DFT results

* cyclo-CH(O)CHCHCHCH adsorbed on Ir(100): rev-vdW-DF2 shortest bond from adsorbate O to surface Ir 2.12 Å, shortest bond from adsorbate C to surface Ir 2.13 Å, O-C bond length within the adsorbate 1.44 Å, longest C-C bond length within the adsorbate 1.53 Å